DFT results

Q: What does LAK on r²SCAN geometries give for an H atom (of a hydroxyl; nearest O at 0.979 and 1.97 Å; its O has In at 2.13 Å (which has 5 O), In at 2.19 Å (6 O)) at interstitial H (charge +1; as a hydroxyl; nearest metals Zn at 2.3 Å, In at 2.5 Å, In at 2.6 Å, Ga at 2.8 Å and Zn at 3.0 Å) in glassy InGaZnO$_{4}$ (remark: such values missed their lab check, which had only other elements; a learned potential made the glass)?
A: The ²H QCC (C_Q) is 0.251 MHz and the electric field gradient asymmetry parameter is 0.09.